Simulation summary

With r2SCAN+rVV10, we obtain for the reaction SiH2(g) → SiH2* (addition to dangling bonds; one Si atom bonds to the bare site) at a bare C atom on otherwise H-covered (000-1) surface of 4H-SiC (a neighbouring C bears H, 0.98 nm² cell) a length of the new Si-C bond in the product of 1.86 Å.